First-principles data

Within r2SCAN, monoclinic Ga₂O₃ (remark: doubtful: it includes the strain energy of another functional's geometry) is found to have an energy per atom referenced to the R3̄c structure of -11.65 meV atom⁻¹. LiNbO3 (space group C2/m) was studied in PBEsol (remark: doubtful: it includes the strain energy of another functional's geometry), where its energy per atom referenced to the R3̄c structure equals 21.38 meV atom⁻¹. Within r2SCAN, ilmenite-type BiNaO₃ is found to have an energy per atom referenced to the R3̄c structure of -51.29 meV atom⁻¹.